r2SCAN+rVV10 predicts that BaAl2Te4 [I4/m] has a formation energy per atom of -0.99 eV/atom. r2SCAN gives the vanadium ruthenium silicide V6RuSi [Pm-3] a formation energy per atom of -0.40 eV/atom. r2SCAN predicts that V3GeC [Cmcm] has a formation energy per atom of -0.54 eV/atom. r2SCAN+U predicts that BaHoFe2O5 [Pmma] has a formation energy per atom of -2.63 eV/atom. r2SCAN+rVV10 gives the Hf-Zr-Bi compound HfZr2Bi3 [Cmcm] a formation energy per atom of -0.44 eV/atom. r2SCAN predicts that the Na-Tl compound Na3Tl5 [I4/mmm] has a formation energy per atom of -0.11 eV/atom. r2SCAN gives the sodium silver fluoride NaAg3F4 [Pmmn] a formation energy per atom of -1.53 eV/atom. r2SCAN+U+rVV10 gives Na6VBr6Cl2 [Fm-3m] a formation energy per atom of -1.75 eV/atom. r2SCAN predicts that the Mg-Ag-Ga compound MgAg6Ga2 [C2/m] has a formation energy per atom of -0.04 eV/atom. r2SCAN+rVV10 predicts that SnTeS4 [C2/m] has a formation energy per atom of -0.20 eV/atom. r2SCAN predicts that Ag5PSe4Cl2 [Amm2] has a formation energy per atom of -0.34 eV/atom. r2SCAN gives the Zr-Ni-Pd compound Zr2NiPd [Amm2] a formation energy per atom of -0.54 eV/atom. r2SCAN predicts that AgGaSn [Cm] has a formation energy per atom of 0.11 eV/atom. r2SCAN+U predicts that Fe2LiNaSi4O12 [C2] has a formation energy per atom of -2.67 eV/atom. r2SCAN+rVV10 gives CdUO8Te2 [C2/m] a formation energy per atom of -1.89 eV/atom. r2SCAN predicts that the Nb-Pt-Au compound Nb5Pt4Au [P4/mmm] has a formation energy per atom of -0.59 eV/atom.